Computed values

r²SCAN run on hexagonal zirconium monoxide (remark: without LO-TO splitting) finished: highest phonon wavenumber at q = 0 (without LO–TO splitting) = 529 cm^-1
PET-OMat-S (machine-learned potential) run on YRu2GeSi [I4mm] finished: min. optical phonon freq. at Γ (imag. as negative) = 122.9 cm^-1
GAM run on InGa3PSb3 [P3m1] (remark: without LO-TO splitting) finished: highest phonon wavenumber at q = 0 (without LO–TO splitting) = 316 cm^-1
SevenNet-l3i5 (machine-learned potential) run on Au2ZnSiO4 [I-4] finished: cell volume per atom = 14 Å3/atom
r²SCAN run on Ba2CuO4 [I4/mmm] finished: volumetric mass density = 6.436 g/cm^3, average nearest-neighbor distance = 2.161 Å, unit-cell parameter a = 4.007 Å, lattice parameter c = 12.93 Å, avg. NN distance at the Cu site (6 neighbors) = 1.968 Å; vs lab value: Ba2CuO4 (I4/mmm): a = 3.85, c = 14.6 Å (film)
rVV10 run on VNO2F6 [Cmmm], pressure: 3 GPa (remark: doubtful: it relaxed to a cell whose proportions differ from the given one's by over 8%) finished: cell volume per atom = 11 Å3/atom
r²SCAN run on Sr2AlO3H [I4mm], at 3 GPa finished: cell volume per atom = 13 Å3/atom
GGA-PBEsol run on strontium hafnate [R-3] finished: min. optical phonon freq. at Γ (imag. as negative) = 114.0 cm^-1, mean clamped-ion dielectric constant = 3.940, static refractive index n(0) averaged over directions = 1.985, Δn (n_e − n_o) = -0.098
GGA-PBEsol run on NbGaPd2 [F222] finished: density of states within about 0.4 eV of the Fermi energy = 0.514 states/eV per atom, highest zone-center phonon frequency of the computed cell = 237.0 cm^-1
GGA-PBEsol run on CaZrN2 [R-3m] finished: min. optical phonon freq. at Γ (imag. as negative) = 145.3 cm^-1, mean κ_lat (T = 300 K) = 14.16 W m-1 K-1, phonon thermal conductivity perpendicular to the c-axis at 300 K = 16.27 W m-1 K-1, c-axis lattice thermal conductivity at 300 K = 9.943 W m-1 K-1, average lattice thermal conductivity of the isotopically pure crystal at 300 K = 14.59 W m-1 K-1
vdW-DF3-opt1 run on hexagonal cesium magnesium chloride (remark: without LO-TO splitting) finished: highest phonon wavenumber at q = 0 (without LO–TO splitting) = 387 cm^-1
MACE-MPA-0 (machine-learned potential) run on Ru5PtAl6 [C2/m] finished: Voigt–Reuss–Hill shear modulus = 126.7 GPa, isotropic Young's modulus in the Voigt–Reuss–Hill (VRH) scheme = 317.7 GPa, highest zone-center phonon frequency of the computed cell = 330.7 cm^-1, ν (Hill average) = 0.254, polycrystalline longitudinal elastic wave velocity v_l = 6.624 km/s, aggregate shear-wave velocity V_S = 3.807 km/s